Simulation summary

formula; symmetry; system; method; remark; result
ordered SrHf0.5Ti0.5O3; I4/m; Vac_Sr⁰, 40-atom cell, from the pure elements; DFT (PBE); doubtful: it includes the strain energy of another functional's geometry; E_form 8.29 eV
ordered Sc0.6In0.2Al0.2N; I4mm; -; DFT (PBE); doubtful: it includes the strain energy of another functional's geometry; formation energy per atom -1.28 eV per atom
ordered Mg0.5Hg0.5S; R3m; Al_Hg, under +1.5% of biaxial strain in the (0001) plane ({111} on the underlying cubic axes), 1 in 7; r2SCAN meta-GGA; -; "theoretical maximum bandgap in the neighbourhood of the Fermi energy 1.271 eV; theoretical highest occupied to lowest unoccupied eigenvalue gap 0.000 eV"
Pb7S6Se; C2/m; -; PET-OMAD-S (machine-learned potential); -; incompressibility 53 GPa